Simulation summary

With r²SCAN + SOC, we obtain for electrons in chalcopyrite ZnGeSb2 (space group I-42d, #122) (remark: The undoped crystal's own electrons and holes change the coefficient by 10 μV/K or more up to 10¹⁸ per cm³ at 300 K, up to 10¹⁹ at 600 K and up to 10²⁰ at 900 K, and the second set's often at heavier doping and lower temperature too. Those values hang on the gap, and on giving electrons and holes the same relaxation time. r2SCAN usually makes a gap too narrow. HSE06 gives these bands a gap of 0.47 eV) a thermopower S with 1e+18 carriers/cm³ at 300 K of -244 μV K⁻¹, a thermopower S with 1e+19 carriers/cm³ at 300 K of -188 μV K⁻¹, a thermopower S with 1e+20 carriers/cm³ at 300 K of -89 μV K⁻¹ and a thermopower S with 1e+21 carriers/cm³ at 300 K of -33 μV K⁻¹. Calculations on holes in CaMgSi2O6 (space group C2/c, #15) with HSE06 + SOC (remark: The holes are so heavy that they may hop rather than move in bands, which the calculation assumes) yield a thermopower S with 1e+18 carriers/cm³ at 300 K of 762 μV K⁻¹, a thermopower S with 1e+19 carriers/cm³ at 300 K of 564 μV K⁻¹, a thermopower S with 1e+20 carriers/cm³ at 300 K of 367 μV K⁻¹ and a thermopower S with 1e+21 carriers/cm³ at 300 K of 178 μV K⁻¹. Calculations on electrons in Sr2ScAlO5 (space group Ima2) with HSE06 + SOC yield a thermopower S with 1e+18 carriers/cm³ at 300 K of -407 μV K⁻¹, a thermopower S with 1e+19 carriers/cm³ at 300 K of -216 μV K⁻¹ and a thermopower S with 1e+20 carriers/cm³ at 300 K of -72 μV K⁻¹. With HSE06 + SOC, we obtain for electrons in wurtzite ZnS (space group P6_3mc, #186) a thermopower S with 1e+20 carriers/cm³ at 300 K of -31 μV K⁻¹. Calculations on holes in InGeO3 (space group P-31m, #162) with HSE06 + SOC yield a thermopower S with 1e+18 carriers/cm³ at 300 K of 560 μV K⁻¹, a thermopower S with 1e+19 carriers/cm³ at 300 K of 364 μV K⁻¹, a thermopower S with 1e+20 carriers/cm³ at 300 K of 180 μV K⁻¹ and a thermopower S with 1e+21 carriers/cm³ at 300 K of 68 μV K⁻¹. With HSE06 + SOC, we obtain for electrons in TlYS2 (space group R-3m, #166) a thermopower S with 1e+18 carriers/cm³ at 300 K of -590 μV K⁻¹, a thermopower S with 1e+19 carriers/cm³ at 300 K of -392 μV K⁻¹, a thermopower S with 1e+20 carriers/cm³ at 300 K of -201 μV K⁻¹ and a thermopower S with 1e+21 carriers/cm³ at 300 K of -58 μV K⁻¹. With r²SCAN + SOC, we obtain for electrons in wolframite-type GaTaO4 (space group P2/c, #13) a thermopower S with 1e+18 carriers/cm³ at 300 K of -568 μV K⁻¹, a thermopower S with 1e+19 carriers/cm³ at 300 K of -372 μV K⁻¹, a thermopower S with 1e+20 carriers/cm³ at 300 K of -189 μV K⁻¹ and a thermopower S with 1e+21 carriers/cm³ at 300 K of -86 μV K⁻¹. With r²SCAN + SOC, we obtain for electrons in ZnAs2 (space group P2_1/c, #14) (remark: The undoped crystal's own electrons and holes change the coefficient by 10 μV/K or more up to 10¹⁸ per cm³ at 600 K and up to 10¹⁹ at 900 K, and the second set's often at heavier doping and lower temperature too. Those values hang on the gap, and on giving electrons and holes the same relaxation time. r2SCAN usually makes a gap too narrow. HSE06 gives these bands a gap of 0.91 eV) a thermopower S with 1e+18 carriers/cm³ at 300 K of -270 μV K⁻¹, a thermopower S with 1e+19 carriers/cm³ at 300 K of -111 μV K⁻¹, a thermopower S with 1e+20 carriers/cm³ at 300 K of -78 μV K⁻¹ and a thermopower S with 1e+21 carriers/cm³ at 300 K of -32 μV K⁻¹.